Computed values

Compound  Case  Theory  Remark  Ga 1s binding energy shift in the initial-state approximation, relative to the Ga mean in the pristine film [eV]  ΔE_B(Ga 1s, initial state) with respect to the same site in the defect-free cell [eV]
In-Ga-O in the amorphous phase (In:Ga at. ratio 1:2)  Ga atom (bonded to 4 O; 3.63 Å from the defect) at an O vacancy (charge 0; the missing O was bonded to 2 Ga; nearest metals Ga at 1.6 Å, Ga at 1.7 Å, Ga at 2.6 Å, In at 3.3 Å and In at 3.5 Å)  r²SCAN  not checked against measurements; a learned potential made the glass; with the core hole its sign may differ  0.47  0.12
Ga2O3 with an amorphous structure  Ga atom (bonded to 4 O; 3.86 Å from the defect) at an O vacancy (charge 0; the missing O was bonded to 3 Ga; nearest metals Ga at 1.4 Å, Ga at 1.5 Å, Ga at 2.3 Å, Ga at 3.3 Å and Ga at 3.3 Å)  r²SCAN  not checked against measurements; a learned potential made the glass; with the core hole its sign may differ  0.36  0.22